We ran optB88-vdW on monoclinic W2Mo2Te3S3Se2 (space group Pm) (remark: doubtful: it includes the strain energy of another functional's geometry) and found that its ΔH_mix relative to WMoS3Se (R3m) and WMoTe3Se (R3m) is -2.377 meV/atom.